First-principles data

Fe₂Zn (Cmcm) by r²SCAN => formation energy 0.03 eV/atom
Nb4W3Mn (P4/mmm) by r²SCAN => states at Fermi level with spin-orbit coupling 0.62 per eV per atom, cohesive energy with spin-orbit coupling 6.42 eV/atom
PbSe₄Yb₂ (Pnma) by r2SCAN+rVV10 => formation energy -1.51 eV/atom
NiPtRhZn (I4̄m2) by r²SCAN => electrons per atom (filled shells, Zn 3d) 10, band centre from the Fermi level (filled shells, Zn 3d) -7.13 eV
Ag₄Cu₃F₁₂Rb (Im3̄) by HSE => theoretical band gap 0.00 eV
Cs3KZn2H8 (P-3m1) by r²SCAN => quadrupole coupling size (Zn) 8.63 MHz, highest NQR line (Zn) 2.59 MHz
Pd₄Pt₅Ru (P4/mmm) by r²SCAN (remark: metallic, and in good metals electrons carry most of the heat) => bulk over shear modulus 3.06, longitudinal sound speed 4.49 km/s, transverse sound speed 2.15 km/s, mean sound speed 2.41 km/s, Debye temperature 292 K, minimum lattice thermal conductivity 0.81 W/(m K)
Al₄Ni₂PtRu (R3̄m) by r²SCAN (remark: elastically unstable) => density 8.40 g/cm³
Zr6Au5In (Immm) by r²SCAN => mean Bader basin volume (Zr) 15.4 Å³, mean Bader basin volume (Au) 25.0 Å³, mean Bader basin volume (In) 22.4 Å³
LaNi2P4 (I4/mmm) by r²SCAN => elastic constant (C11) 221 GPa, elastic constant (C12) 66.1 GPa, elastic constant (C13) 89.6 GPa, elastic constant (C33) 213 GPa, elastic constant (C44) 50.8 GPa, elastic constant (C66) 47.8 GPa
nickel tellurite (Pnma) by r2SCAN+U shifted to the HSE06 gap => refractive index at 589 nm (along a) 2.24, refractive index at 589 nm (along b) 2.38, refractive index at 589 nm (along c) 2.33
AtBiNiO₆ (P3̄1c) by r2SCAN+U shifted to the HSE06 gap => refractive index at 589 nm (across c) 2.30, refractive index at 589 nm (along c) 2.33
CoLa₆RuSn₂ (I4/mmm) by r²SCAN => states at Fermi level with spin-orbit coupling 0.60 per eV per atom
K₃MnTe₆Zr₂ (C2/m) by r2SCAN+rVV10 => electron density of states mass 2.1 m_e, effective density of conduction states at 300 K 7.6e+19 per cm³, distance to the next conduction band of its spin 0.07 eV, hole mass 2.4 m_e, hole density of states mass 6.3 m_e, effective density of valence states at 300 K 3.9e+20 per cm³
Ce2YRu2 (C2/c) by r²SCAN => resistivity times mean free path along worst axis 27.8 ×10⁻¹⁶ Ω m²
C₃Ru₂Sc₂ (C2/m) by r²SCAN => mean Bader charge (Sc) 1.68 e, mean Bader charge (Ru) 0.31 e, mean Bader charge (C) -1.32 e
BrLa₃N₂ (P6₃/mmc) by r²SCAN => nearest neighbours (La–N) 2.48 Å, nearest neighbours (La–Br) 3.29 Å
ε-niobium mononitride (P6₃/mmc) by r²SCAN => nearest neighbours (Nb–N) 2.21 Å
BiGe₂La₂ (P4/mbm) by r2SCAN+rVV10 => states at the Fermi level 0.45 per eV per atom
Ca₈Mg₂Rh (C2/m) by r²SCAN => field gradient Vzz (Mg) -0.49 ×10²¹ V/m², field gradient's asymmetry (Mg) 0.31, quadrupole coupling size (Mg) 2.38 MHz, highest NQR line (Mg) 0.701 MHz, field gradient Vzz (Rh) -9.03 ×10²¹ V/m², field gradient's asymmetry (Rh) 0.11
F₆HgRh (R3̄) by r²SCAN => mean Bader basin volume (Hg) 18.2 Å³, mean Bader basin volume (Rh) 10.4 Å³, mean Bader basin volume (F) 13.9 Å³
LaSc₃ (Imm2) by r²SCAN => formation energy 0.10 eV/atom
O₈P₂SrZr (P1̄) by r2SCAN+SOC => valence spin splitting 0.00 meV, valence spin splitting coefficient α 0.00 eV Å, conduction spin splitting 0.00 meV, conduction spin splitting coefficient α 0.00 eV Å
BaMnSe₃Sr (Pnma) by r²SCAN => mean spins with what they induce (Mn) 4.92 μB
CaCuDyTe₃ (P2₁/m) by r2SCAN+rVV10 => electron mass (along b) 0.24 m_e, electron mass (along a) 0.27 m_e, electron mass (normal to the ab plane) 18 m_e
CdLa₄Ru (F4̄3m) by r²SCAN => states at the Fermi level per eV per atom of its element (La 5d) 1.05, states at the Fermi level per eV per atom of its element (La 4f) 0.084, states at the Fermi level per eV per atom of its element (Ru 4d) 0.39, states at the Fermi level per eV per atom of its element (Cd 4d) 0.016
Cl₅Cr₃F (Cmmm) by r2SCAN+U+rVV10 shifted to the HSE06 gap => refractive index at 589 nm (along a) 1.87, refractive index at 589 nm (along b) 1.86, refractive index at 589 nm (along c) 1.91
C₁₄H₁₅BrO₄S (P1̄) by r2SCAN+rVV10 => electrons per atom (filled shells, C 2p) 2.8, band centre from the valence band top (filled shells, C 2p) -5.00 eV, electrons per atom (filled shells, H 1s) 0.7, band centre from the valence band top (filled shells, H 1s) -5.27 eV, electrons per atom (filled shells, O 2p) 4.4, band centre from the valence band top (filled shells, O 2p) -4.07 eV
MgPd₂Si (Cmcm) by r²SCAN => quadrupole coupling size (Pd) 63.6 MHz, highest NQR line (Pd) 19.0 MHz, field gradient Vzz (Si) -2.52 ×10²¹ V/m², field gradient's asymmetry (Si) 0.73
YRu2Sb2 (I4/mmm) by r²SCAN => colour CIELAB (L*) 72, colour CIELAB (a*) 1, colour CIELAB (b*) 5, colour CIELAB (C*) 5
Ba4IrAu (C2/c) by r2SCAN+rVV10 => magnetisation 0.020 T, spin polarisation at Fermi level -13 %
AgBr₆CeRb (P3̄1c) by r2SCAN+rVV10 => band centre from the valence band top (filled shells, Ce 4f) -1.31 eV, electrons per atom (filled shells, Br 4p) 5.4, band centre from the valence band top (filled shells, Br 4p) -1.91 eV